Computed values

Within r2SCAN ΔSCF on r2SCAN+rVV10 geometries, a surface Hf atom (bonded to 5 O and F, and to 2 F of the adsorbate; 1.4 Å below the adsorbate-free surface's top heavy atom) beside reacted F2 (split into 2 × F (on Hf)) on fluorinated m-HfO₂(001) with 7.6 bridging F/nm² (coverage 0.95 per nm²) (remark: its lab check passed, but had no case like this; one of several forms of this termination; the surface is metastable, as it has a lower form; other products may be lower; less sure for a transition metal in a compound) is found to have a core-level Hf 4f7/2 binding-energy shift (relative to the substrate's own line) of 0.19 eV, an initial-state part of the Hf 4f7/2 shift (relative to the substrate's own line) of -0.08 eV and a final-state (screening) part of the Hf 4f7/2 shift (relative to the substrate's own line) of 0.27 eV.

Within PBEsol ΔSCF on r2SCAN+rVV10 geometries, a Hf atom (in a molecule with no bond to the surface; bonded to 4 N) of intact adsorbed Hf(NMe2)4 on β-Si₃N₄(0001) (6.0 NH₂/nm², 6.0 NH/nm²) (coverage 0.67 per nm²) (remark: not checked against measurements; less sure for a transition metal in a compound) is found to have a core-level Hf 4f7/2 binding-energy shift (relative to Hf bonded to 4 N in gaseous Hf(NMe2)4) of -0.62 eV.

A Hf atom (in a molecule with no bond to the surface; bonded to 4 O) of intact adsorbed Hf(OtBu)4 on hydroxylated α-Al2O3(0001), with 15.3 bridging OH per nm² (coverage 0.73 per nm²) was studied in HSE06 ΔSCF on r2SCAN+rVV10 geometries (remark: not checked against measurements; less sure for a transition metal in a compound), where its core-level Hf 4f7/2 binding-energy shift (relative to Hf bonded to 4 O in gaseous Hf(OtBu)4) equals -0.51 eV.

Within HSE06 ΔSCF on r2SCAN+rVV10 geometries, a Hf atom (in C6H18HfN3; bonded to 3 N, and to 3 O of the surface) of reacted Hf(NMe2)4 (split into C6H18HfN3 (on O and Ti) and C2H6N (on Ti)) on clean rutile TiO₂(110) surface (coverage 0.87 per nm²) (remark: not checked against measurements; other products may be lower; less sure for a transition metal in a compound) is found to have a core-level Hf 4f7/2 binding-energy shift (relative to Hf bonded to 4 N in gaseous Hf(NMe2)4) of 1.90 eV.

Within HSE06 ΔSCF on r2SCAN+rVV10 geometries, a Hf atom (bonded to 4 I, and to 2 O of the surface) of intact adsorbed HfI4 on bare m-ZrO₂(1̄11) surface (coverage 0.75 per nm²) (remark: not checked against measurements; less sure for a transition metal in a compound) is found to have a core-level Hf 4f7/2 binding-energy shift (relative to Hf bonded to 4 I in gaseous HfI4) of -1.63 eV.

A Hf atom (bonded to 4 Br, and to 3 N of the surface) of intact adsorbed HfBr4 on TiN(111), with a full layer of NH in the places of the next N (coverage 1.08 per nm²) was studied in r2SCAN ΔSCF on r2SCAN+rVV10 geometries (remark: not checked against measurements; an idealized termination; less sure for a transition metal in a compound), where its core-level Hf 4f7/2 binding-energy shift (relative to Hf bonded to 4 Br in gaseous HfBr4, after adding the adsorbate-free surface's work function) equals -4.78 eV, its initial-state part of the Hf 4f7/2 shift (relative to Hf bonded to 4 Br in gaseous HfBr4, after adding the adsorbate-free surface's work function) equals -2.71 eV and its final-state (screening) part of the Hf 4f7/2 shift (relative to Hf bonded to 4 Br in gaseous HfBr4, after adding the adsorbate-free surface's work function) equals -2.07 eV.

Within PBEsol ΔSCF on r2SCAN+rVV10 geometries, a Hf atom (in C6H18HfN3; bonded to 3 N, and to 3 Pt of the surface) of the adsorbed product of the step Hf(NMe2)4 → Hf(NMe2)3* + NMe2* on bare Pt(111) slab (coverage 0.94 per nm²) (remark: not checked against measurements; the program warned about the relaxation's electronic state; the product may have lower forms; less sure for a transition metal in a compound) is found to have a core-level Hf 4f7/2 binding-energy shift (relative to Hf bonded to 4 N in gaseous Hf(NMe2)4, after adding the adsorbate-free surface's work function) of 0.70 eV.